gas-phase reaction CH2CCHCHCHCCH → CHCCHCCHCCH + H2 by transition-state theory on r2SCAN-D4//PBE0-D3(BJ) with Lindemann falloff (remark: the same calculation in ωB97M-V missed its lab check on main-group rates) => log10 of the rate constant in s⁻¹ (300 °C, in 100 Pa of N2) -18.1
inward H transport at the spin-polarized, ferromagnetic Ni(111) surface, the most weakly bound atom of an adsorbed layer of 14.7 H atoms/nm² (7 per cell), with the others left on the surface, from its most stable site on the surface to that up to 2.15 Å deep, no tunneling by r2SCAN+rVV10 + harmonic transition-state theory on rescaled rev-vdW-DF2 geometries and vibrations (remark: not checked against measurements; the saddle leads to a state with another adatom moved) => log10 of the rate constant in s⁻¹ (200 °C) 4.5, log10 of the rate constant in s⁻¹ (300 °C) 6.0, log10 of the rate constant in s⁻¹ (400 °C) 7.1
inward diffusion of F at the Si-terminated C49-TiSi2(021) surface, axes a < c < b, 1.2 F atoms/nm², from its most stable site up to 2.37 Å deep to that 2.37 to 4.73 Å deep by r2SCAN+rVV10 + harmonic transition-state theory on rescaled rev-vdW-DF2 geometries and vibrations (remark: not checked against measurements; the real surface would probably be partly covered by its own adatoms; a host atom moved far off its site; metastable, as a structure with a displaced host atom lies lower; a lower route may have been missed) => log10 of the rate constant in s⁻¹ (200 °C) 0.9, log10 of the rate constant in s⁻¹ (300 °C) 3.0, log10 of the rate constant in s⁻¹ (400 °C) 4.4
outward diffusion of F at the Mo(111) surface, the most weakly bound atom of an adsorbed layer of 5.8 F atoms/nm² (3 per cell), with the others left on the surface, from its most stable site up to 2.15 Å deep to that on the surface by RPBE + harmonic transition-state theory on rescaled rev-vdW-DF2 geometries and vibrations (remark: not checked against measurements; a lower route may have been missed) => log10 of the rate constant in s⁻¹ (200 °C) 10.5, log10 of the rate constant in s⁻¹ (300 °C) 10.9, log10 of the rate constant in s⁻¹ (400 °C) 11.2
amorphous LaAlO3, reaction Al-O + CH3OH → Al-OCH3 + H-O of one molecule with one Al-O bond, at one 1.78 Å bond picked for a low transition state and for a low product, with the attacked Al bonded to 4 O, and the leaving O to 3 Al and 1 La at angles of 91°, 92° and 175° to the bond by transition-state theory on r2SCAN+rVV10 (remark: not checked against measurements; a learned potential made the glass; other bonds change too; the search is unsure in glasses with a metal; the attacked bond doesn't fully break; no tunnelling or back reaction) => log10 of the rate constant in s⁻¹ (once the molecule is beside the bond, 400 °C) 10.6, log10 of the rate per bond in s⁻¹ (in equilibrium with the gas at 1 bar, 400 °C) -0.8, log10 of the rate constant in s⁻¹ (once the molecule is beside the bond, 900 °C) 11.7, log10 of the rate per bond in s⁻¹ (in equilibrium with the gas at 1 bar, 900 °C) 0.9
out-diffusion of fluorine at the (110) face of niobium, 1.6 F atoms/nm², from its most stable site 2.15 to 4.3 Å deep to that up to 2.15 Å deep by RPBE + harmonic transition-state theory on rescaled rev-vdW-DF2 geometries and vibrations (remark: not checked against measurements) => log10 of the rate constant in s⁻¹ (200 °C) 4.2, log10 of the rate constant in s⁻¹ (300 °C) 5.7, log10 of the rate constant in s⁻¹ (400 °C) 6.8
amorphous La2Si2O7 network, reaction Si-O + H2S → Si-SH + H-O of one molecule with one Si-O bond, at one 1.61 Å bond picked for a low transition state, with the attacked Si bonded to 4 O, and the leaving O to 1 Si and 2 La at angles of 99° and 109° to the bond by transition-state theory on r2SCAN+rVV10 (remark: not checked against measurements; a learned potential made the glass; other bonds change too; may be several orders of magnitude too high; the search is unsure in glasses with a metal; includes the molecule's move from another atom, where it may react more easily; the attacked bond doesn't fully break; no tunnelling or back reaction) => log10 of the rate constant in s⁻¹ (once the molecule is beside the bond, 25 °C) 5.9
organosilicate glass (SiCOH) with CH3/Si = 1/3 (Si30C10O55H30 model), reaction Si-O + HBr → Si-Br + H-O of one molecule with one Si-O bond, at one 1.65 Å bond picked for a low transition state, with the attacked Si bonded to 3 O and 1 C, and the leaving O to 2 Si at an angle of 122° to the bond by transition-state theory on r2SCAN+rVV10 (remark: not checked against measurements; the glass is a bond-switching model; may be several orders of magnitude too high; rough, as the saddle's unstable mode wasn't resolved; no tunnelling or back reaction) => log10 of the rate constant in s⁻¹ (once the molecule is beside the bond, 25 °C) -9.4, log10 of the rate per bond in s⁻¹ (in equilibrium with the gas at 1 bar, 25 °C) -9.8